compound, case, method, remark, E_z in the film (+z along the out-of-plane polarization) [MV/cm]
ferroelectric orthorhombic (Pca2_1) Hf0.5Zr0.5O2(001) sandwiched between short-circuited Si-terminated CoSi2(001) electrodes, "16 cation layers thick, ordered alloy, fluorite-type CoSi2 strained to match the film, abrupt interfaces, single domain, polarization referenced to cubic fluorite", PBEsol on r2SCAN+rVV10 geometries, not checked against measurements; the electrode is strained by up to 5.1%, 0.0
"TaN/o-Hf0.5Zr0.5O2/TaN stack in short circuit ((001)-oriented Pca2_1 film, Ta-terminated (111) electrodes)", "thickness: 8 cation planes, alloy: ordered, electrodes: TaN (B1) strained to the film, model: abrupt single-domain, P reference: cubic fluorite", LDA on r2SCAN+rVV10 geometries, not checked against measurements; an electrode reconstructed, 3.3
ferroelectric orthorhombic (Pca2_1) ZrO2(001) sandwiched between short-circuited Si-terminated NiSi2(001) electrodes, "monodomain ferroelectric 8 cation layers thick, NiSi2 (CaF2 structure) constrained to its in-plane lattice, abrupt interfaces, polarization with respect to Fm-3m fluorite", LDA on r2SCAN+rVV10 geometries, not checked against measurements; the electrode is strained by up to 5.8%; an electrode reconstructed, -0.2
"VN/o-ZrO2/VN stack in short circuit ((001)-oriented Pca2_1 film, V-terminated (111) electrodes)", "film thickness 8 cation planes, misfit strain taken up by rock-salt VN, sharp interfaces, no domain walls, P measured from cubic fluorite", r2SCAN+rVV10, not checked against measurements; the electrode is strained by up to 5.0%, 1.1
Al(111)/w-Al0.67Sc0.33N(0001)/Al(111) capacitor in short circuit, "8 cation planes thick, ordered alloy with zigzag chains of the rarer cation, fcc Al strained to fit the film, abrupt single-domain model, with 1/3 O added for each outermost cation at its top interface, polarized toward the top interface", r2SCAN+rVV10, not checked against measurements; an electrode reconstructed, -0.7
short-circuited metal-ferroelectric-metal capacitor of P4mm BaTiO3(001) with NiO2-terminated LaNiO3(001) as the metal, "BaO-terminated film of 17 cation planes, cubic perovskite LaNiO3 electrodes coherently strained to the film, sharp interfaces, monodomain", LDA on r2SCAN+rVV10 geometries, "not checked against measurements; sensitive to spin; a band edge is near the Fermi level in r2SCAN+rVV10, so carriers may spill into the film", -1.5
a shorted capacitor of tetragonal (P4mm) BaTiO3 (001) between Pt(001) electrodes, "21 cation planes thick, ending in BaO, fcc Pt strained to fit the film, abrupt single-domain model", PBEsol on r2SCAN+rVV10 geometries, not checked against measurements, 1.0
short-circuited Pt(001)/PbTiO3(001)/Pt(001) capacitor with a tetragonal P4mm film, "9 cation planes thick, ending in TiO2, fcc Pt strained to fit the film, abrupt single-domain model", RPBE on r2SCAN+rVV10 geometries, "not checked against measurements; the film is so thin that its interfaces distort its middle; a band edge is near the Fermi level in r2SCAN+rVV10, so carriers may spill into the film", -3.8